evGW0@r²SCAN gives ordered NaMg0.5Hg0.5F3 in R3 (-1% uniaxial deformation along [1-100]) a calculated band gap of 7.10 eV.
LDA+U predicts that As1 Bi2 H3 Sr3 Zn3 in R3 has an average volume per atom of 19.6 Å^3/atom.
GGA-PBEsol gives Ca2 N2 Rh1 in I4/mmm a formation energy per atom of -0.66 eV/atom.
HSE gives TaVAl in Imma a mean density of states in a window of roughly ±0.2 eV centred on EF of 0.517 states/eV per atom.
r²SCAN+rVV10 gives Cl6 Ge1 Rb1 Sc1 in P312 (biaxial ε∥ = -2.25%, (10-10) plane) an average volume per atom of 29.8 Å^3/atom.
revM11 predicts that B1 P1 Si2 in I-42d has a calculated Eg^dir of 5.004 eV.
optB88-vdW predicts that Cu1 Se3 Sn1 Y1 in Ama2 (remark: doubtful: it includes the strain energy of another functional's geometry) has a formation energy per atom of -1.00 eV/atom.
GGA-PBEsol gives O8 Sc1 Ta2 Y1 in P2 a softest optical mode frequency at q = 0 (negative if unstable) of 90.00 cm^-1, a mean electronic dielectric constant ε∞ of 4.877 and a zero-frequency electronic refractive index (directional average) of 2.208.
PET-MAD-S 1.6 (machine-learned potential) gives Ga2 In1 Sb3 in Pmm2 a Hill shear modulus of 25.53 GPa, a VRH Young's modulus of 64.45 GPa, a Poisson's ratio νH in the Hill approximation of 0.262, an empirical-model Hv of 3.855 GPa, a speed of sound (longitudinal, polycrystalline) of 3.778 km/s and an aggregate shear-wave velocity VS of 2.145 km/s.
SOGGA gives Ga2 Ir1 La1 Ru1 in I-4m2 a formation energy per atom of -0.55 eV/atom.
AM05 predicts that In4P2AsSb in P3m1 (remark: without LO-TO splitting) has a highest Γ-point phonon frequency of 307 cm^-1.
GGA-PBEsol gives IrAg2Cu3 in P2/m a mean density of states in a window of roughly ±0.2 eV centred on EF of 0.599 states/eV per atom.
HSE predicts that PoGa2Te4 in I4/m has a calculated Eg^dir of 1.845 eV.
PET-OMat-S (machine-learned potential) gives Ag1 Ba1 Br2 I1 in C2/m an aggregate shear-wave velocity VS of 1.223 km/s and a ΘD (elastic) of 121.7 K.
ωB97X gives Ca3 S1 Te2 in P-3m1 a calculated band gap of 6.53 eV.
r²SCAN gives C1 Ge1 Si1 in P3m1 (remark: without LO-TO splitting) a highest Γ-point phonon frequency of 743 cm^-1.
MACE-MPA-0 (machine-learned potential) predicts that Ge1 Pb1 Te4 in I422 (under biaxial strain of +1% in the (001) plane, other dimensions fixed) (remark: without LO-TO splitting) has a highest Γ-point phonon frequency of 143 cm^-1.
HSE gives F6 Pd1 Zn1 in R-3 a calculated band gap of 3.73 eV.
r²SCAN gives B2 N1 P1 in I-42d a softest optical mode frequency at q = 0 (negative if unstable) of 412.2 cm^-1, an average lattice thermal conductivity at room temperature of 185.3 W/(m K), a κL perpendicular to c at room temperature of 191.2 W/(m K), a c-axis component of the lattice thermal conductivity tensor at room temperature of 173.5 W/(m K) and a directionally averaged lattice thermal conductivity at room temperature without isotope scattering of 200.0 W/(m K).
GGA-PBEsol gives As1 Rh4 Sb3 Se4 in R3 an average electron effective mass of 0.33 m_e.
PET-OMat-S (machine-learned potential) gives Cs2CaBr2I2 in I4/mmm a Hill shear modulus of 5.70 GPa, a VRH Young's modulus of 14.77 GPa, a c11 of 28.20 GPa, a c12 of 6.64 GPa, a c13 of 5.10 GPa and a c33 of 20.16 GPa.
MACE-MPA-0 (machine-learned potential) predicts that Ag1 Al1 Ir1 Mg1 in F-43m has a formation energy per atom of -0.40 eV/atom.
GGA-PBEsol gives Hf1 Sc2 Te4 in Cmmm (biaxial ε∥ = +1%, (001) plane) (remark: without LO-TO splitting) a highest Γ-point phonon frequency of 233 cm^-1.
BEEF-vdW predicts that Ca1 Cs2 F2 H2 in I4/mmm (at p = 1 GPa) (remark: without LO-TO splitting) has a highest Γ-point phonon frequency of 913 cm^-1.